| compound | case | theory | remark | isotropic component of the aluminum-27 hyperfine interaction [MHz] | ²⁷Al dipolar hyperfine coupling b (A_∥ = a_iso + 2b) [MHz] |
|---|---|---|---|---|---|
| alpha-Al₂O₃ | Ca_Al defect, charge +1, spin 1, about C1 symmetry, nucleus: Al with 6 O at 1.80 to 2.16 Å, 2.16 Å from the atom with the most spin | PBEsol on HSE06 geometries | the isotropic part lacks core polarization | -7.09 | 0.10 |
| AlN | Ti_Al defect, charge -1, spin 1, about C3v symmetry, nucleus: Al with 4 N at 1.84 to 1.92 Å, 3.22 Å from the atom with the most spin, mean of 3 alike | r2SCAN on HSE06 geometries | the isotropic part lacks core polarization | 3.01 | -0.28 |